Calculated properties

Within r2SCAN, a (001)-oriented surface of CaAu in Cmcm, orthorhombic (CaAu-terminated, with CaAu beneath) is found to have a scalar surface stress ½ Tr f (positive if tensile) of 0.6 N/m.

Within r2SCAN with HSE06 band edges, H in an interstitial position (H_i) in YSi3N5 in P2_12_12_1, orthorhombic is found to have a charge-state transition level (+1/-1) referenced to the VBM of 3.18 eV and a charge-state transition level (+1/-1) under the CBM of 1.97 eV.

A substitutional Ag impurity at the In site (AgIn) in IGZO in R3m, rhombohedral was studied in HSE06, where its free-to-bound emission linewidth at 300 K (hole capture in charge state -1) equals 0.55 eV.

A (-111)-oriented surface of C14H20CoCuN4O12 in P-1, triclinic (H-terminated, with H and O beneath) was studied in r2SCAN+rVV10, where its scalar surface stress ½ Tr f (positive if tensile) equals 0.4 N/m.

A neutral N-site vacancy (VN) in C14H20N2NaO2P in Cc, monoclinic (site 4a at 0.45 0.53 0.14, N-rich) was studied in r2SCAN+rVV10, where its ΔEf equals 2.93 eV.

As on In's site in CuAu-ordered InAlAs2 in P-4m2 (in the growth that favours it most) was studied in r2SCAN+rVV10 with HSE06 band edges (remark: further charges may be stable), where its energy of formation for net charge +2 with the electron chemical potential at the VBM equals 0.34 eV, its energy of formation for net charge +1 with the electron chemical potential at the VBM equals 0.63 eV and its energy of formation for net charge 0 with the electron chemical potential at the VBM equals 1.34 eV.

Interstitial F in MgF2 in Pbcn was studied in r2SCAN with HSE06 band edges, where its charge-state transition level (+1/0) referenced to the VBM equals 1.27 eV, its charge-state transition level (+1/0) under the CBM equals 8.39 eV, its charge-state transition level (0/-1) referenced to the VBM equals 3.13 eV and its charge-state transition level (0/-1) under the CBM equals 6.53 eV.

Within HSE06, N on O's site in CdZn3O4 in Pmn21 (site 2a at 0 0.16 0.58) (remark: further charges may be stable) is found to have a charge-state transition level (0/-1) referenced to the VBM of 1.36 eV and a charge-state transition level (0/-1) under the CBM of 0.63 eV.

Interstitial Pt (Pt_i) diffusion in beryllium monoxide in P6_3mc, hexagonal (wurtzite, q=0) was studied in r2SCAN, where its Em in the (0 0 1) plane equals 1.18 eV and its upper bound on the 3D migration barrier equals 1.36 eV.

A substitutional Se impurity at the Te site (SeTe) in InSiTe in R-3m, rhombohedral (in the growth that favours it most) was studied in r2SCAN+rVV10 with HSE06 band edges (remark: Its formation energy is below zero at every Fermi level, so either the crystal takes up this defect in bulk, or a competing phase that would limit it isn't listed), where its formation energy ΔEf with the Fermi level at the center of the bandgap equals -0.17 eV.

Within r2SCAN, a (100)-oriented surface of HoMnSi in Pnma, orthorhombic (Ho-terminated, with Mn beneath) (remark: 4f moments left out) is found to have a local magnetic moment of the topmost Mn atoms of 3.91 μ_B.

A pair made of H in an interstitial position and a substitutional Sc impurity at the Mg site (H_i–Sc_Mg) in magnesium monoxide in Fm-3m, cubic was studied in HSE06 (remark: shallow levels aren't counted), where its most positive stable net charge equals 2 e and its most negative stable charge state equals 0 e.

Within r2SCAN, a (100)-oriented surface of AgPdZr2F11 in C2/m, monoclinic (F-terminated, with F and 2 F beneath) is found to have a surface formation energy of 0.33 J m-2.

Within r2SCAN+U, a (110)-oriented surface of dittmarite-type KNiPO4·H2O (terminated by H (out of KH), with O, H, O, K (out of KH) and Ni beneath) is found to have an offset of occupied surface levels above the VB edge of 0.22 eV, an empty surface state depth below EC of 0.80 eV and a scalar surface stress ½ Tr f (positive if tensile) of -0.4 N/m.

Within r2SCAN, a (100)-oriented surface of high-barium disilicate (terminated by a half-occupied layer of O, with a half-occupied layer of SiO, a half-occupied layer of SiO, a half-occupied layer of O and O beneath) is found to have a surface formation energy of 1.12 J m-2.

A (100)-oriented surface of C2H10F10N2Np2 in C2/c, monoclinic (H-terminated, with F beneath, from the bulk band edges) was studied in r2SCAN+rVV10, where its electron affinity (EA) equals 3.70 eV.

Within r2SCAN with HSE06 band edges, interstitial H in Ag2Al2Se3S in C2 is found to have a no-phonon line energy for electron trapping by the defect in charge state 0 of 1.28 eV, a Franck-Condon shift dFC for capture of an electron by a center of charge 0 of 1.02 eV, a ⟨ħω⟩ (e⁻ capture, initial q = 0) of 30 meV and a classical electron capture barrier for charge state 0 of 0.02 eV.

A native O interstitial (O_i) in delafossite copper scandium oxide in R-3m, rhombohedral was studied in r2SCAN with HSE06 band edges, where its no-phonon line energy for electron trapping by the defect in charge state 0 equals 1.85 eV, its Franck-Condon shift dFC for capture of an electron by a center of charge 0 equals 0.36 eV, its luminescence peak if a centre of charge 0 captures an electron radiatively equals 1.49 eV and its luminescence band width at 300 K for capture of an electron by the defect with charge 0 equals 0.37 eV.

A (1-10)-oriented surface of SrRhF6 in P-1, triclinic (F-terminated, with F and F beneath) was studied in r2SCAN, where its surface formation energy equals 0.25 J m-2.

The dilute limit of Pt doping in Cu3AsS4 in P-43m, cubic was studied in r2SCAN (remark: it replaces As), where its heat of solution ΔH_sol at the solubility limit equals 0.63 eV and its solute misfit volume equals -3.3 Å³ per solute atom.

A substitutional F impurity at the O site (FO) in Ca6SnO8 in Fm-3m, cubic (site 24e at 0.22 0 0, in the growth that favours it most) was studied in r2SCAN with HSE06 band edges, where its energy of formation for net charge +1 with the electron chemical potential at the VBM equals -2.39 eV and its energy of formation for net charge -1 with the electron chemical potential at the VBM equals 5.92 eV.

Within HSE06, a random alloy of PbTe0.114Se0.886 in Fm-3m is found to have a computed band-gap energy of 0.77 eV.

Within r2SCAN, the (114) surface of EuBi2O4Br in P4/mmm (ending in BiO2 over EuBr) is found to have a surface formation energy of 0.74 J m-2.

Within r2SCAN, the (11-20) surface of Zn4InGaO7 in P63/mmc (ending in Zn4InGaO7 over Zn4InGaO7) is found to have a shift of the outer Ga atoms toward the vacuum, relative to the slab midplane of -0.09 Å and a shift of the outer In atoms toward the vacuum, relative to the slab midplane of -0.12 Å.

Within r2SCAN, the dilute limit of Cu doping in CsCl-type ruthenium monoaluminide (remark: it replaces Ru) is found to have a heat of solution ΔH_sol at the solubility limit of 0.15 eV and a solute misfit volume of -0.7 Å³ per solute atom.

A (130)-oriented surface of Bi3InS6 in Cmc2_1, orthorhombic (S-terminated, with BiS beneath) was studied in r2SCAN+rVV10, where its computed surface bandgap Eg equals 1.73 eV.

Within r2SCAN with HSE06 band edges, a La-on-Ga antisite (LaGa) in orthorhombic perovskite lanthanum gallium oxide (in the growth that favours it most) is found to have an energy of formation for net charge +2 with the electron chemical potential at the VBM of 3.24 eV, an energy of formation for net charge +1 with the electron chemical potential at the VBM of 2.82 eV and an energy of formation for net charge 0 with the electron chemical potential at the VBM of 3.77 eV.

Ca vacancy in Ca2ZnN2 in I4/mmm was studied in r2SCAN with HSE06 band edges (remark: further charges may be stable), where its no-phonon line energy for electron trapping by the defect in charge state +2 equals 0.86 eV, its Franck-Condon shift dFC for capture of an electron by a center of charge +2 equals 0.31 eV, its ⟨ħω⟩ (e⁻ capture, initial q = +2) equals 65 meV, its S (Huang–Rhys, lower bound) for e⁻ capture at q = +2 equals 4.8, its classical electron capture barrier for charge state +2 equals 0.25 eV and its luminescence peak if a centre of charge +2 captures an electron radiatively equals 0.55 eV.

The (111) surface of MgTiIrAl in F-43m (ending in half a plane of Mg over Ti, from the bulk band edges) was studied in r2SCAN, where its electron affinity (EA) equals 2.66 eV.

Within r2SCAN+rVV10, AgPd2F11 in Ibam is found to have a layer thickness z_max − z_min from atomic coordinates of 4.15 Å, an interlayer spacing in the crystal of 5.10 Å and a shortest distance between atoms in adjacent layers of 2.59 Å.

Within r2SCAN with HSE06 band edges, a substitutional Li impurity at the Sr site (LiSr) in SrZnPF in P4/nmm, tetragonal (in the growth that favours it most) is found to have a formation energy ΔEf with the Fermi level at the center of the bandgap of 0.65 eV.

A (100)-oriented surface of Ba2SrB18 in P4/mmm, tetragonal (Ba2Sr-terminated, with 3 B beneath) was studied in r2SCAN, where its work function equals 2.35 eV.